## Pb7STe6 (C2/m), biaxially strained by -0.5% in the (001) plane
HSE06 results
calculated band gap: 1.00 eV

## NaHg2GaSe3S (Cm)
HSE06 results
calculated band gap: 1.23 eV